CaPt6B2 (P-31m, trigonal), neutral carbon interstitial defect, relative to the pure elements, supercell of 27 atoms; PET-MAD-S 1.6 (machine-learned potential); formation energy: 2.42 eV
CaCu3S3 (R-3, rhombohedral), neutral sulfur self-interstitial, relative to the pure elements, supercell of 28 atoms; DFT-HSE06 (remark: doubtful: it includes the strain energy of another functional's geometry); formation energy: 1.31 eV
ordered PtS0.25Se1.75 (P3m1, trigonal), neutral selenium vacancy (site 4 of 7), relative to the pure elements, supercell of 36 atoms; BEEF-vdW (remark: doubtful: it includes the strain energy of another functional's geometry); formation energy: 1.25 eV
ScFe2SnO6 (R3, rhombohedral), neutral iron-on-scandium antisite defect, relative to the pure elements, supercell of 40 atoms; DFT-r2SCAN (remark: doubtful: the reference from which the result counts may be unsound); formation energy: 5.13 eV
FeNi5 (Amm2, orthorhombic), neutral nickel vacancy (site 1 of 5), 36-atom simulation cell, Fe-rich chemical potentials; DFT-PBEsol; formation energy: 1.66 eV
tetragonal GeP, neutral hydrogen interstitial defect, 32-atom simulation cell, P-rich chemical potentials; DFT (LDA) (remark: doubtful: it includes the strain energy of another functional's geometry); formation energy: 0.47 eV
MgTa4Rh5 (P4/mmm, tetragonal), neutral tantalum vacancy (site 2 of 2), relative to the pure elements, supercell of 40 atoms; DFT-r2SCAN; formation energy: 1.84 eV
UNiGa5 (P4/mmm, tetragonal), neutral nickel-on-gallium antisite defect (12-fold site), relative to the pure elements, supercell of 28 atoms; DFT-HSE06 (remark: not the ground state; doubtful: it includes the strain energy of another functional's geometry); formation energy: 0.29 eV